## Janus monolayer SnSiTe2 of SnS type with Si–Te in the top sublayer and Sn–Te in the bottom sublayer, undistorted form, cell fixed to the polar phase
DFT (PBEsol) results
remark: not checked against measurements
energy relative to the polar form: 74.58 meV per 4-atom cell

## an SnS-type monolayer of GeTe, in a form with no polar shift, on the polar form's lattice
HSE06 on r2SCAN+rVV10 geometries results
remark: not checked against measurements
energy relative to the polar form: 121.49 meV per 4-atom cell

## an SnS-type monolayer of SnGeTe2 (Ge and Te above, Sn and Te below), in a form that is relaxed from a start with the two planes slid opposite ways, and the metals close together between the chalcogens, on the polar form's lattice
r2SCAN meta-GGA results
remark: not checked against measurements
energy relative to the polar form: -13.68 meV per 4-atom cell